DFT results

## gaseous TiCl3Br, name: bromotrichlorotitanium
CCSD(T)//ωB97X-D3(BJ) results
vertical ionization potential: 11.15 eV